Calculated properties

[WC] GaBiSe2 [R-3m] (remark: doubtful: it includes the strain energy of another functional's geometry): formation energy = -0.34 eV/atom